PBEsol run on Al2P3 (C2/m) finished: average Al-site bond length (2 nearest neighbors) = 2.499 Å
PBEsol run on AgCd2AlO4 (P2/m) finished: average Al-site bond length (2 nearest neighbors) = 1.910 Å